## La3Mg3IrIn2 in P-62m
r2SCAN meta-GGA results
plasma frequency: 2.18 eV
rms Fermi velocity: 2.13 ×10⁵ m/s
resistivity times mean free path: 25.5 ×10⁻¹⁶ Ω m²
lowest plasma frequency: 2.06 eV
highest plasma frequency: 2.24 eV
resistivity times mean free path along best axis: 23.7 ×10⁻¹⁶ Ω m²

## orthorhombic CrFeB in Ima2, #46
r2SCAN meta-GGA results
plasma frequency: 2.16 eV
rms Fermi velocity: 2.13 ×10⁵ m/s
resistivity times mean free path: 23.8 ×10⁻¹⁶ Ω m²
lowest plasma frequency: 1.85 eV
highest plasma frequency: 2.64 eV
resistivity times mean free path along best axis: 16.4 ×10⁻¹⁶ Ω m²

## tetragonal BaMg2ZnGe in I4mm, #107
r2SCAN meta-GGA results
plasma frequency: 3.77 eV
rms Fermi velocity: 6.12 ×10⁵ m/s
resistivity times mean free path: 21.8 ×10⁻¹⁶ Ω m²
lowest plasma frequency: 3.39 eV
highest plasma frequency: 3.95 eV
resistivity times mean free path along best axis: 19.8 ×10⁻¹⁶ Ω m²

## tetragonal ScNi2In2 in P4/nmm, #129
r2SCAN meta-GGA results
plasma frequency: 3.91 eV
rms Fermi velocity: 4.32 ×10⁵ m/s
resistivity times mean free path: 14.6 ×10⁻¹⁶ Ω m²
lowest plasma frequency: 2.09 eV
highest plasma frequency: 4.55 eV
resistivity times mean free path along best axis: 10.8 ×10⁻¹⁶ Ω m²

## orthorhombic Y3Ru2Sn7 in Cmmm, #65
r2SCAN meta-GGA results
plasma frequency: 3.25 eV
rms Fermi velocity: 4.12 ×10⁵ m/s
resistivity times mean free path: 21.5 ×10⁻¹⁶ Ω m²
lowest plasma frequency: 2.31 eV
highest plasma frequency: 3.92 eV
resistivity times mean free path along best axis: 15.4 ×10⁻¹⁶ Ω m²

## YIrGe in P-62m
r2SCAN meta-GGA results
plasma frequency: 4.30 eV
rms Fermi velocity: 6.89 ×10⁵ m/s
resistivity times mean free path: 19.5 ×10⁻¹⁶ Ω m²
lowest plasma frequency: 1.59 eV
highest plasma frequency: 7.10 eV
resistivity times mean free path along best axis: 7.56 ×10⁻¹⁶ Ω m²

## trigonal SrMgZn2Al2 in P-3m1, #164
r2SCAN meta-GGA results
plasma frequency: 4.90 eV
rms Fermi velocity: 7.37 ×10⁵ m/s
resistivity times mean free path: 15.8 ×10⁻¹⁶ Ω m²
lowest plasma frequency: 4.39 eV
highest plasma frequency: 5.14 eV
resistivity times mean free path along best axis: 14.5 ×10⁻¹⁶ Ω m²

## monoclinic CuAu6Zn2 in C2/m, #12
r2SCAN meta-GGA results
plasma frequency: 7.52 eV
rms Fermi velocity: 12.1 ×10⁵ m/s
resistivity times mean free path: 10.9 ×10⁻¹⁶ Ω m²
lowest plasma frequency: 6.80 eV
highest plasma frequency: 8.11 eV
resistivity times mean free path along best axis: 9.35 ×10⁻¹⁶ Ω m²